{"formula": "C12H12CoS", "sg": "C2", "xc": "r²SCAN+rVV10", "hole mass (along b) [m_e]": 3.1}